Simulation summary

PBEsol gives carbon replacing arsenic (C_As) (site 2 of 2) in tetragonal In₄PAs₂Sb (I4̄, #82) (site fraction 1/8) a ΔE_sub of 3.34 eV.